{"compound": "AlFeSi", "space_group": "I4mm", "system": "neutral iron vacancy defect (Vac_{Fe}), supercell of 27 atoms", "method": "OFR2", "near-Fermi-level density of states (DOS, window half-width ≈ 0.4 eV) [states/eV per atom]": 0.251, "electron spin polarization in an energy window around EF [%]": 46.59, "total magnetic moment per cell [Bohr magnetons]": 7, "largest on-site spin moment [Bohr magnetons]": 1.147}
{"compound": "HfMgZr6", "space_group": "P4/mmm", "method": "r2SCAN+D3(BJ)+SOC", "near-Fermi-level density of states (DOS, window half-width ≈ 0.4 eV) [states/eV per atom]": 1.132}
{"compound": "AgCo", "space_group": "P-3m1", "method": "WC", "near-Fermi-level density of states (DOS, window half-width ≈ 0.4 eV) [states/eV per atom]": 0.926, "electron spin polarization in an energy window around EF [%]": -66.32, "largest on-site spin moment [Bohr magnetons]": 1.810}
{"compound": "AuCu3In", "space_group": "C2/c", "system": "substitutional lead impurity at the indium site (Pb_{In}), 1 in every 6 substituted", "method": "DFT (r2SCAN)", "near-Fermi-level density of states (DOS, window half-width ≈ 0.4 eV) [states/eV per atom]": 0.271}
{"compound": "AlPdTiZn", "space_group": "F-43m", "method": "DFT (r2SCAN)", "near-Fermi-level density of states (DOS, window half-width ≈ 0.4 eV) [states/eV per atom]": 0.552}
{"compound": "La2Rh4CuSn3", "space_group": "P-4m2", "system": "neutral La vacancy, 30-atom cell", "method": "hybrid DFT (HSE06)", "near-Fermi-level density of states (DOS, window half-width ≈ 0.4 eV) [states/eV per atom]": 0.425}
{"compound": "L10 AuCu", "space_group": "P4/mmm", "system": "Si substituting for Cu, 1 in 16", "method": "hybrid DFT (HSE06)", "near-Fermi-level density of states (DOS, window half-width ≈ 0.4 eV) [states/eV per atom]": 0.241}
{"compound": "AlAsIn5N5", "space_group": "P1", "system": "substitutional gallium impurity at the indium site (Ga_{In}) (site 3 of 5), 1 in every 10 substituted", "method": "DFT (r2SCAN)", "near-Fermi-level density of states (DOS, window half-width ≈ 0.4 eV) [states/eV per atom]": 0.063}
{"compound": "Al5Co6Ti", "space_group": "Cmmm", "system": "neutral cobalt antisite on the aluminum site (Co_{Al}) (site 1 of 3), supercell of 36 atoms", "method": "DFT (r2SCAN)", "near-Fermi-level density of states (DOS, window half-width ≈ 0.4 eV) [states/eV per atom]": 0.393, "electron spin polarization in an energy window around EF [%]": 37.52, "total magnetic moment per cell [Bohr magnetons]": 10.02, "largest on-site spin moment [Bohr magnetons]": 2.195}
{"compound": "Rh3SiY2", "space_group": "R-3m", "method": "DFT-PBEsol", "near-Fermi-level density of states (DOS, window half-width ≈ 0.4 eV) [states/eV per atom]": 0.508}
{"compound": "Ag3In4SnSr2", "space_group": "P-4m2", "method": "v2-sregTM", "near-Fermi-level density of states (DOS, window half-width ≈ 0.4 eV) [states/eV per atom]": 0.416}
{"compound": "Co3Fe2", "space_group": "P3m1", "method": "hybrid DFT (HSE06)", "near-Fermi-level density of states (DOS, window half-width ≈ 0.4 eV) [states/eV per atom]": 0.465, "electron spin polarization in an energy window around EF [%]": -51.17, "largest on-site spin moment [Bohr magnetons]": 3.261}
{"compound": "AgBa2Sr", "space_group": "R3m", "method": "hybrid DFT (HSE06)", "near-Fermi-level density of states (DOS, window half-width ≈ 0.4 eV) [states/eV per atom]": 1.031}
{"compound": "Ca2InZn7", "space_group": "P-4m2", "method": "DFT (LDA)", "near-Fermi-level density of states (DOS, window half-width ≈ 0.4 eV) [states/eV per atom]": 0.439}
{"compound": "CrMnO8VW", "space_group": "Cmm2", "method": "DFT-PBEsol", "near-Fermi-level density of states (DOS, window half-width ≈ 0.4 eV) [states/eV per atom]": 0.447, "electron spin polarization in an energy window around EF [%]": 53.51, "largest on-site spin moment [Bohr magnetons]": 3.657, "energy relative to the composition-weighted average of MnCr2WO8 and MnV2WO8 in their Cmmm forms [meV per atom]": -4.538}
{"compound": "HgGeSe", "space_group": "P3m1", "method": "hybrid DFT (HSE06)", "near-Fermi-level density of states (DOS, window half-width ≈ 0.4 eV) [states/eV per atom]": 0.158}